First-principles data

Be-substituted wurtzite ZnO (25% cation-site substitution), (0001) film, ε$_{xx}$ = ε$_{yy}$ = 0%, single SQS cell (Zn$_{36}$Be$_{12}$O$_{48}$), single ferroelectric domain
functional: LDA
remark: not checked against measurements
C$_{11}$: 254 GPa
C$_{12}$: 139 GPa
C$_{13}$: 122 GPa
C$_{33}$: 268 GPa
C$_{44}$: 52 GPa